At the r2SCAN+rVV10 level, the reaction MoCl5 → MoCl4* + Cl* at a full inhibitor layer of acetic acid (bound by AcOH → C2H3O2* + ½ H2; 6.8 per nm²) on clean (0001) facet of Co (surface cell area 1.47 nm²) (remark: not checked against measurements; from a constrained structure, not a true saddle; the adsorbed precursor is ionized, so this holds only at about one per cell; the inhibitors move aside, over an unknown barrier) shows a transition-state energy relative to the adsorbed state of 1.38 eV.
According to optB88-vdW//r2SCAN+rVV10, the reaction O-H* + MoCl5 → O-MoCl4* + HCl on α-cristobalite SiO₂(101) with 4.9 Q³ silanols per nm² (surface cell area 1.63 nm²) (remark: r2SCAN+rVV10 missed its lab check on barriers; a higher saddle may lie on the way; includes a surface proton's move) has a transition-state energy relative to the adsorbed state of 0.04 eV.
According to HSE06-D3(BJ)//r2SCAN+rVV10, the reaction H* + H* → H2(g) (recombinative desorption) at neighbouring atoms of two dimers in one row (Si-H and Si-H) on H-passivated Si₀.₂₅Ge₀.₇₅(001) with a 2×1 reconstruction (2.51 nm² supercell) (remark: r2SCAN+rVV10 missed its lab check on barriers; one random arrangement of the alloy) has a reaction barrier of 2.36 eV, an activation energy of the reverse reaction starting from the adsorbed products of 0.08 eV and an overall energy barrier including desorption (largest rise from any state to a later one) of 2.36 eV.
At the r2SCAN+rVV10 level, the reaction Si3H8 → SiH2(SiH3)* + SiH3* on Si(100)-p(2×2) (bare surface, buckled dimers) (surface cell area 1.18 nm²) (remark: this method missed its lab check on barriers; a higher saddle may lie on the way; a lower path may exist; an unconfirmed saddle) shows a transition-state energy relative to the adsorbed state of 0.64 eV and an E_TS − E(separated reactants) of -0.13 eV.
According to RPBE//r2SCAN+rVV10, the etch step CCl4(g) → CCl3 (near the surface, with no covalent bond to it) + Cl (on 2 Hf), where the CCl3 is held as a cation (CCl4 breaking its C-Cl bond) on clean m-HfO₂(001) (1.06 nm² supercell) (remark: not checked against measurements; the surface is metastable, as it has a lower form) has an intrinsic barrier from the adsorbed state of 0.70 eV, a transition-state energy vs. reactants at infinite separation of 1.08 eV and an effective activation energy E_a,eff (largest uphill climb from any state to a later one) of 1.11 eV.
At the rev-vdW-DF2//r2SCAN+rVV10 level, the reaction C3H4F3S* → C3H3F3 + S* + H* at a full inhibitor layer of CF3C2H4SH (bound by CF3C2H4SH + NH2* → C3H4SF3* + NH3; 3.4 per nm²) on amorphous Si3N4 with 4.3 NH2 and 4.3 NH per nm² (1.16 nm² cell) (remark: r2SCAN+rVV10 missed its lab check on layers' densities and losses; its edge-sharing tetrahedra may be unusually reactive; one patch of a glass that a learned potential made; the slab has a lower form) shows an activation energy barrier of 1.86 eV, an energy of reaction to the adsorbed products of 1.03 eV, a reaction energy to the separated products of 1.46 eV and a desorption energy of the gaseous by-product of 0.42 eV.
At the r2SCAN+rVV10 level, the reaction Si-H* + HfCl4 → Si-Cl* + HfHCl3 on H-terminated 4H-SiC(0001) (one H per surface Si atom) (surface cell area 0.98 nm²) (remark: this method missed its lab check on barriers; on the hexagonally stacked one of this polytype's two terraces) shows a transition-state energy relative to the adsorbed state of 1.60 eV and an E_TS − E(separated reactants) of 1.28 eV.
At the HSE06-D3(BJ)//r2SCAN+rVV10 with a ωB97M-V cluster correction level, the etch step Cl2(g) → Cl (held as an anion, near the surface but with no covalent bond to it) + Cl (on the site's own Ge and its neighbour Si), with the surface's Ge-Si (the named bond) parted (the first reaction of Cl2 near the Ge-Si dimer bond of (*Si)2(*SiCl)GeCl) on Si₀.₅Ge₀.₅(100)-(2×1), with one Cl on each dimer atom (one Si at the site coordinated before the step to Cl at 2.04 Å and Ge at 2.38, 2.39 and 2.46 Å, 1.22 nm² simulation cell) (remark: r2SCAN+rVV10 missed its lab check on barriers; another bond may react more easily; one random arrangement of the alloy) shows an intrinsic barrier from the adsorbed state of 0.90 eV, a transition-state energy vs. reactants at infinite separation of 0.73 eV, a transition-state energy relative to the final state, E_TS − E_FS of 0.50 eV and an effective activation energy E_a,eff (largest uphill climb from any state to a later one) of 0.90 eV.